ordered In0.2Al0.8P (I-4m2), Ge_In defect, site fraction 1/5; r2SCAN; substitutional energy 1.59 eV
Rh2CaBaGe2 (P4mm), Si_Ge defect (site 2 of 2), site fraction 1/8; PBEsol; substitutional energy -0.28 eV
In4NPAs2 (Pmm2), Sn_In defect (next to 1 N), site fraction 1/16; PBEsol; substitutional energy 0.32 eV
thortveitite-type In2Ge2O7 (C2/m), Li substituting for Ge, 1 in 6; r2SCAN; substitutional energy 6.67 eV
Y3InN2 (P63/mmc), Lu substituting for Y (3-fold site), 1 in 18; r2SCAN+SOC (remark: doubtful: it includes the strain energy of another functional's geometry); substitutional energy -0.11 eV
AlGa2InAs4 (Pm), Hg_Ga defect (site 2 of 2), site fraction 1/8; optB88-vdW (remark: doubtful: it includes the strain energy of another functional's geometry); substitutional energy 1.55 eV
Pd14ZnAl (P4/mmm), Pt substituting for Pd (site 1 of 5), 1 in 28; SevenNet-l3i5 (machine-learned potential); substitutional energy -0.05 eV
HgBa2CuO4 (P4/mmm), Ag substituting for Cu, 1 in 4; PBEsol; substitutional energy 1.26 eV
NiIrNbMg (F-43m), Co_Ir defect, site fraction 1/8; AM05 (remark: doubtful: it includes the strain energy of another functional's geometry); substitutional energy 1.00 eV
Cu2RbI3 (Pnma), Tl_Rb defect, site fraction 1/8; r2SCAN+rVV10 (remark: doubtful: it includes the strain energy of another functional's geometry); substitutional energy 2.06 eV
Cu2I3 (Cc), Zn_Cu defect (site 2 of 2), site fraction 1/12; MACE-MPA-0 (machine-learned potential); substitutional energy -1.19 eV
yttrium indium oxide (YInO3) (P63cm), Dy_Y defect (site 2 of 2), site fraction 1/6; r2SCAN; substitutional energy 0.64 eV
Sr2SnO4 (P42/ncm), Ba substituting for Sr, 1 in 8; r2SCAN+D3(BJ); substitutional energy 0.28 eV
Heusler Rh2CuSn (Fm-3m), Ru substituting for Rh, 1 in 16; PBEsol; substitutional energy 1.02 eV
SnAu3Ba2Sb4 (C222), Ca_Ba defect, site fraction 1/6; PBEsol; substitutional energy 1.09 eV
C15 Cr2Ta, Mg_Ta defect, site fraction 1/8; r2SCAN; substitutional energy 1.40 eV